Formula & Space group & Case & Theory & Remark & Result \\
\hline
Y$_3$Al$_2$ & P4$_2$/mnm & - & r2SCAN & - & highest phonon frequency 299 cm-1; mean phonon frequency 155 cm-1; Debye temperature of the mean phonon frequency 298 K; widest phonon gap 42 cm-1; zero point energy 28.9 meV/atom; isochoric specific heat at 298 K 0.369 J/(g K) \\
Y$_2$GeNbN$_5$ & Cmc2$_1$ & - & r2SCAN + SOC & The undoped crystal's own electrons and holes change the coefficient by 10 μV/K or more up to 10¹⁸ per cm³ at 600 K and up to 10¹⁹ at 900 K, and the second set's often at heavier doping and lower temperature too. Those values, of which some even have their sign reversed, hang on the gap, and on giving electrons and holes the same relaxation time. r2SCAN usually makes a gap too narrow. HSE06 gives these bands a gap of 1.09 eV & undoped Seebeck coefficient with scattering by density of states (300 K) -610 μV/K; undoped Seebeck coefficient with scattering by density of states (600 K) -375 μV/K; undoped Seebeck coefficient with scattering by density of states (900 K) -298 μV/K \\
ZnMnSi$_2$O$_6$ & C2/c & - & r2SCAN+U & - & calculated least direct gap 2.93 eV \\
Cu2BeSiSe4 & I-42m & at 600 K & r2SCAN & - & lattice thermal conductivity within one 100 nm grain (a) 2.5 W/(m K); lattice thermal conductivity within one 100 nm grain (b) 2.5 W/(m K); lattice thermal conductivity within one 100 nm grain (c) 1.8 W/(m K) \\
MnGe$_2$F$_6$ & P2$_1$/c & - & r2SCAN+U & - & formation energy -2.46 eV per atom \\
K$_3$NpO$_4$(OH)$_2$·2H$_2$O & P2$_1$/c & - & r2SCAN & without LO-TO splitting & highest zone-center phonon 3559 cm⁻¹ \\
rhombohedral gallium trifluoride & - & holes & r2SCAN + SOC & The holes are so heavy that they may hop rather than move in bands, which the calculation assumes & highest power factor over relaxation time (300 K) 22 ×10¹⁰ W/(m K² s); highest power factor over relaxation time (600 K) 23 ×10¹⁰ W/(m K² s); highest power factor over relaxation time (900 K) 21 ×10¹⁰ W/(m K² s) \\
Al2TiCl8 & C2/c & - & r2SCAN+U+rVV10 and HSE06 & - & static dielectric constant 3.9 \\
Pd$_5$InAs & P4/mmm & - & r2SCAN & - & plasma energy 3.3 eV; root mean square Fermi speed 0.67 ×10⁶ m/s; coupling weighted logarithmic mean phonon energy 13 meV; coupling weighted root mean square phonon energy 16 meV; lambda times mean square phonon energy 28 meV²; phonon energy below which half of lambda lies 14 meV \\
Ca2CoWO6 & P21/c & - & r2SCAN+U and HSE06 & - & electronic permittivity 4.39; ionic permittivity 15.3; refractive index 2.10; birefringence 0.031; reflectance below the gap 0.125; electronic polarisability 14.8 Å³ per formula unit \\
Sr2GeO4 & Fddd & holes & r2SCAN + SOC & - & Seebeck coefficient at 900 K (doping 1e+18 per cm³) 825 μV/K; Seebeck coefficient at 900 K (doping 1e+19 per cm³) 626 μV/K; Seebeck coefficient at 900 K (doping 1e+20 per cm³) 428 μV/K; Seebeck coefficient at 900 K (doping 1e+21 per cm³) 231 μV/K \\
BaMn3(P2O7)2 & P21/c & at 300 K & r2SCAN+U & - & median free path (heat carriers) 30 nm; median speed (heat carriers) 2.8 km/s; median lifetime (heat carriers) 9.7 ps \\